We ran PBE+D3(BJ) on Cl substituting for Se (next to 3 Mo) in TaMoS2Se2 [P3m1] (1 in 8) and found that its N(E) within ~0.4 eV of E_F is 0.482 states/eV per atom.

We ran PBE+D3(BJ) on Sn9Si [R3m] and found that its N(E) within ~0.4 eV of E_F is 0.102 states/eV per atom.

When Zn substituting for Ni (next to 4 Mn and 8 Ni) in MnPdNi6 [P4/mmm] (4.17% Zn) is calculated with GGA-PBEsol, the N(E) within ~0.4 eV of E_F is 1.375 states/eV per atom, the spin polarization near E_F is -27.02 %, the cell spin magnetic moment is 26.65 μB and the largest on-site spin moment is 3.021 μB.

When orthorhombic NbW₂MoS₈ [Pmm2] is calculated with PBE+D3(BJ), the N(E) within ~0.4 eV of E_F is 0.240 states/eV per atom.

When Si-site Ga (site 3 of 4) in orthorhombic ordered Hf₀.₅Ti₀.₅Si₂ [Amm2] (25% Ga) is calculated with GGA-PBE, the N(E) within ~0.4 eV of E_F is 0.292 states/eV per atom.

We ran r²SCAN on the neutral S vacancy in ullmannite (nickel antimony sulfide) (24-atom cell) and found that its N(E) within ~0.4 eV of E_F is 0.453 states/eV per atom.

We ran GGA-PBE on the neutral O vacancy (next to 1 Re and 1 W) in tetragonal WReO₆ [P4/mmm] (32-atom cell) and found that its N(E) within ~0.4 eV of E_F is 0.255 states/eV per atom.

We ran GGA-PBE on Si on a lattice site (site 1 of 2) in R8 germanium [R3̄] (1 in 32) and found that its N(E) within ~0.4 eV of E_F is 0.157 states/eV per atom.

We ran rVV10 on Y-site La in trigonal YBr (yttrium monobromide) [P3̄m1] (25% La) and found that its N(E) within ~0.4 eV of E_F is 1.020 states/eV per atom.

When a neutral Ti vacancy (next to 6 S) in a sheet of Ti3S5Se (27-atom cell) is calculated with RPBE (remark: doubtful: the average over energy may be far from the value at the Fermi level itself, and can even change the other way), the N(E) within ~0.4 eV of E_F is 0.082 states/eV per atom.

When Br-site Te (next to 1 Cr and 2 Cu) in monoclinic CuCrBr₄ [P2/m] (1 in 16) is calculated with vdW-DF-cx, the N(E) within ~0.4 eV of E_F is 0.545 states/eV per atom, the spin polarization near E_F is 59.15 %, the cell spin magnetic moment is 11.01 μB and the largest on-site spin moment is 3.143 μB.

When cubic Hf₄Co₇Ge₆ [Im3̄m] is calculated with AM05, the N(E) within ~0.4 eV of E_F is 0.451 states/eV per atom.

When Zr-site Hf in C15 ZrMo₂ [Fd3̄m] (1 in 8) is calculated with GGA-PBEsol, the N(E) within ~0.4 eV of E_F is 0.620 states/eV per atom.

We ran GGA-PBEsol on Ga-site Mg (site 2 of 4) in trigonal Ga₄N₃P [P3m1] (1 in 16) and found that its N(E) within ~0.4 eV of E_F is 0.056 states/eV per atom.

We ran GGA-PBEsol on an isolated sheet of TiPtSe₂Te₂ and found that its N(E) within ~0.4 eV of E_F is 0.412 states/eV per atom.

When Te substituting for P in GaInP2 [C2/m] (1 in 18) is calculated with GGA-PBE, the N(E) within ~0.4 eV of E_F is 0.446 states/eV per atom.

We ran GGA-PBE on TiMo3Al3 [R3] and found that its N(E) within ~0.4 eV of E_F is 0.798 states/eV per atom.

We ran GGA-PBEsol on a neutral Hf vacancy (next to 4 C and 2 N) in Hf4C3N [Pm-3m] (32-atom cell) and found that its N(E) within ~0.4 eV of E_F is 0.184 states/eV per atom.

We ran DFT-LDA on Ti substituting for Hf (site 1 of 2) in Hf2MoSiC4 [P3m1] (1 in 8) and found that its N(E) within ~0.4 eV of E_F is 0.475 states/eV per atom.

We ran GGA-PBE on Cr-site Mn in hexagonal LaCrGe₃ [P6₃/mmc] (16.7% Mn) and found that its N(E) within ~0.4 eV of E_F is 0.433 states/eV per atom, its spin polarization near E_F is -12.01 %, its cell spin magnetic moment is 7.269 μB and its largest on-site spin moment is 1.580 μB.

We ran GGA-PBE on Sn-site In (site 2 of 2) in orthorhombic Ag₃Cu₃Sn₂ [Pmm2] (25% In) (remark: doubtful) and found that its N(E) within ~0.4 eV of E_F is 0.261 states/eV per atom.

When a neutral Nb-on-Hf antisite in orthorhombic HfTaNbC₃ [Imm2] (30-atom cell) is calculated with GGA-PBEsol, the N(E) within ~0.4 eV of E_F is 0.300 states/eV per atom.

When a sheet of ZrTi3Te4P2 is calculated with GGA-PBE, the N(E) within ~0.4 eV of E_F is 0.456 states/eV per atom.

When KBi2 [I41/amd] (under +3.6% of biaxial strain in the (001) plane) is calculated with r²SCAN, the N(E) within ~0.4 eV of E_F is 0.447 states/eV per atom.

We ran GGA-PBEsol on Ga substituting for Si (site 2 of 4) in Si6C5Ge [Pmm2] (16.7% Ga) and found that its N(E) within ~0.4 eV of E_F is 0.207 states/eV per atom.

When Ga-site Zn (site 3 of 3) in monoclinic Ga₃Al₃N₅As [Cm] (16.7% Zn) is calculated with GGA-PBE (remark: doubtful), the N(E) within ~0.4 eV of E_F is 0.024 states/eV per atom.

We ran r²SCAN on Au substituting for Cu (next to 8 Cu and 4 Ni) in CoNiCu2 [P4mm] (under -3.6% of biaxial strain in the (001) plane, 1 in 18) and found that its N(E) within ~0.4 eV of E_F is 0.643 states/eV per atom, its spin polarization near E_F is -56.04 %, its cell spin magnetic moment is 20.24 μB and its largest on-site spin moment is 1.859 μB.

We ran GGA-PBEsol on Nb₂CAs MAX phase and found that its N(E) within ~0.4 eV of E_F is 0.357 states/eV per atom.

We ran AM05 on S substituting for N (next to 4 Hf and 2 Zr) in Hf3ZrN4 [Pm-3m] (1 in 16) and found that its N(E) within ~0.4 eV of E_F is 0.298 states/eV per atom.

We ran revPBE on Zr-site Bi in rhombohedral HfZrCN [R3m] (25% Bi) and found that its N(E) within ~0.4 eV of E_F is 0.206 states/eV per atom.

We ran r2SCAN+rVV10 on a neutral Nb vacancy in NbMoSSe3 [P3m1] (24-atom cell) and found that its N(E) within ~0.4 eV of E_F is 0.227 states/eV per atom.

When Ti-site Nb in α-TiAu (1 in 16) is calculated with GGA-PBE, the N(E) within ~0.4 eV of E_F is 0.626 states/eV per atom.